First-principles data

CaSnO3 (calcium tin oxide) [C2/m, No. 12]
functional: rVV10
theoretical smallest direct gap: 1.951 eV

AuBGeO4 [I-4, No. 82]
functional: DFT-HSE06
density: 6.733 g/cm³
mean distance to the nearest neighbour: 1.644 Å
lattice constant a: 4.881 Å
lattice constant c: 7.131 Å
mean distance from the Au site to its 4 nearest neighbours: 2.369 Å

ordered Pb2Si0.5Ge2.5 [Cm, No. 8]
functional: AM05
density of states within about 0.2 eV of the Fermi level: 0.130 states/eV per atom

Ta2Mo3VC3 [P3m1, No. 156]
functional: r²SCAN+D3(BJ)
energy of formation: -0.38 eV/atom

TiMoCu [P4/nmm, No. 129]
functional: DFT-HSE06
theoretical band gap: 0.00 eV

MnAuNi [I4mm]
functional: RPA@PBEsol
remark: not the ground state; doubtful: it includes the strain energy of another functional's geometry
energy of formation: -0.12 eV/atom

Li2CrOF5 [Cm], on the lattice of Li2MoOF5
functional: vdW-DF2
largest spin moment on one atom: 1.041 μB

NbPtGa [F-43m, No. 216]
functional: SCAN
remark: doubtful: it includes the strain energy of another functional's geometry
energy of formation: -0.93 eV/atom

HfSSe [P6_3mc, No. 186]
functional: HSE06+D3(BJ)
lowest optical phonon at the zone centre (negative if imaginary): 22.69 cm⁻¹

CsK2InCl6 [R3, No. 146]
functional: B3PW91
theoretical smallest direct gap: 5.577 eV

orthorhombic tungsten phosphide, -1% equibiaxial strain in (010)
functional: DFT-HSE06
density of states within about 0.2 eV of the Fermi level: 0.278 states/eV per atom
energy relative to the unstrained cell: 4.819 meV/atom
mean in-plane stress, positive in tension: -5.566 GPa

Hf4AgZn [P4/mmm]
functional: DFT-PBEsol
resistivity times mean free path, ρλ (in the basal plane): 14.76 10⁻¹⁶ Ω m²
resistivity times mean free path, ρλ (along c): 26.09 10⁻¹⁶ Ω m²
Poisson's ratio (Hill average): 0.297
longitudinal speed of sound in a polycrystal: 3.950 km/s
transverse speed of sound in a polycrystal: 2.123 km/s
elastic Debye temperature: 262.4 K

Cd2MnTe3 [P6_3mc, No. 186]
functional: DFT-r2SCAN
remark: not the ground state
volume: 34.2 Å³/atom

ordered Cs1.5Rb0.5AuP [Pm, No. 6], -1.5% equibiaxial strain in (001)
functional: DFT-HSE06
theoretical smallest direct gap: 1.387 eV

ordered ZnS0.5Te0.5 [P3m1, No. 156]
functional: MACE-MPA-0 (machine-learned potential)
volume: 25.0 Å³/atom

V2CuAl [I4/mmm]
functional: DFT-r2SCAN
lattice constant a: 3.546 Å
lattice constant c: 8.291 Å
density: 6.129 g/cm³
mean distance to the nearest neighbour: 2.508 Å

V2Ru3In [P4/mmm, No. 123]
functional: PET-MAD-S 1.6 (machine-learned potential)
remark: without LO-TO splitting
top optical phonon: 324 cm-1

FeCd2Ag [P4/mmm, No. 123]
functional: DFT (LDA)
remark: doubtful: it includes the strain energy of another functional's geometry
energy of formation: 0.17 eV/atom

Au2AgZn [P4/mmm]
functional: AM05
energy of formation: -0.16 eV/atom

ordered CuIn0.5Ga0.5S2 [I-4, No. 82], -0.75% strain applied along the [110] axis
functional: DFT-r2SCAN
volume: 19.8 Å³/atom

HfNbAl4 [F-43m]
functional: DFT-r2SCAN
density of states within about 0.2 eV of the Fermi level: 0.378 states/eV per atom
Drude plasma energy (mean over directions): 4.074 eV
resistivity times mean free path, ρλ (mean over directions): 17.09 10⁻¹⁶ Ω m²

CaGa3 [Pm-3m, No. 221]
functional: DFT-r2SCAN
density of states within about 0.2 eV of the Fermi level: 0.364 states/eV per atom
mean Fermi velocity: 10.42 10⁵ m/s
Drude plasma energy (mean over directions): 7.716 eV
resistivity times mean free path, ρλ (mean over directions): 9.228 10⁻¹⁶ Ω m²

Sn3Ge2C [I-4m2], +2% uniaxial strain along [001]
functional: DFT-HSE06
volume: 24.1 Å³/atom

TiZrTaSe6 [P3m1, No. 156]
functional: optB88-vdW
density of states within about 0.2 eV of the Fermi level: 0.384 states/eV per atom

ScGaN2 [C2/m], on the lattice of ScInN2
functional: rVV10
theoretical smallest direct gap: 0.889 eV

ordered In0.2Ga0.8P0.6As0.4 [R3m, No. 160], +1% strain applied along the [11-20] axis
functional: DFT-r2SCAN
volume: 22.4 Å³/atom

WRu2VC4 [Pmm2, No. 25]
functional: LDA+SOC
theoretical band gap: 0.00 eV

ordered LiTe0.5S1.5 [Cc, No. 9]
functional: PET-OMAD-S (machine-learned potential)
energy of formation: -0.71 eV/atom

ZrTaAl4 [F-43m, No. 216]
functional: BEEF-vdW
energy of formation: -0.37 eV/atom

BaMgTe2 [R-3m]
functional: DFT-r2SCAN
theoretical band gap: 1.80 eV

Nb6IrSn [Pm-3, No. 200]
functional: DFT-r2SCAN
density of states within about 0.2 eV of the Fermi level: 1.048 states/eV per atom

BeCd2Se3 [P3m1, No. 156]
functional: DFT-r2SCAN
density: 5.252 g/cm³
mean distance to the nearest neighbour: 2.442 Å
lattice constant a: 4.089 Å
lattice constant c: 20.56 Å
mean distance from the Be site to its 4 nearest neighbours: 2.381 Å